First-principles data

DFT-r2SCAN run on CeUSbN2 in I4mm finished: magnetic moment per atom = 0.00 μB/atom
DFT-r2SCAN run on Am7O12 in R-3 finished: magnetic moment per atom = 2.05 μB/atom
DFT-r2SCAN run on CeGd3S4 in C2/m finished: magnetic moment per atom = 0.74 μB/atom
r²SCAN+U run on RbLiNpCl6 in P-31c finished: magnetic moment per atom = 0.33 μB/atom
r²SCAN+rVV10 run on C14H16N6NiO4S2 in P-1 finished: magnetic moment per atom = 0.05 μB/atom
DFT-r2SCAN run on NbCoRhPt in Pmmm finished: magnetic moment per atom = 0.00 μB/atom
r²SCAN+U run on KLiPuCl6 in P-31c finished: magnetic moment per atom = 0.44 μB/atom
DFT-r2SCAN run on Sr6Os2ON6 in R-3 finished: magnetic moment per atom = 0.00 μB/atom
DFT-r2SCAN run on Eu3VO6 in Cmc2_1 finished: magnetic moment per atom = 2.00 μB/atom
DFT-r2SCAN run on Y3Ni2Sn2 in Immm finished: magnetic moment per atom = 0.00 μB/atom
DFT-r2SCAN run on Li2MgHgF8 in Cmmm finished: magnetic moment per atom = 0.00 μB/atom
r²SCAN+rVV10 run on Cs3Tl3CuBr8 in C2/m finished: magnetic moment per atom = 0.00 μB/atom
r²SCAN+U run on Rb2PuF5 in Pnma finished: magnetic moment per atom = 0.00 μB/atom
DFT-r2SCAN run on Ba2LaOsO6 in C2/m finished: magnetic moment per atom = 0.00 μB/atom
DFT-r2SCAN run on Na6CuF8 in I4/mmm finished: magnetic moment per atom = 0.07 μB/atom
r²SCAN+rVV10 run on RbGaPaBr6 in P-31c finished: magnetic moment per atom = 0.11 μB/atom
DFT-r2SCAN run on Gd5Fe2B6 in R-3m finished: magnetic moment per atom = 2.72 μB/atom
DFT-r2SCAN run on Sc6Hf2Zr in P-6m2 finished: magnetic moment per atom = 0.30 μB/atom
r²SCAN+U run on CuV3(PO4)4 in Pm finished: magnetic moment per atom = 0.17 μB/atom
DFT-r2SCAN run on MnScSe3 in C2/m finished: magnetic moment per atom = 0.00 μB/atom
DFT-r2SCAN run on Fe6GaAl in Cmmm finished: magnetic moment per atom = 1.81 μB/atom
DFT-r2SCAN run on Ta4Nb3V in P4/mmm finished: magnetic moment per atom = 0.00 μB/atom
r²SCAN+U run on Li5WBr8 in Cmmm finished: magnetic moment per atom = 0.00 μB/atom
r²SCAN+U run on MnFe2F8 in I-42m finished: magnetic moment per atom = 0.00 μB/atom